{"compound": "Σ3 CSL asymmetric tilt boundary in bcc Nb (GB planes (55-4) and (-1-18), rotation axis [1-10])", "method": "r2SCAN", "d_min(Nb-Nb) [Å]": 2.55}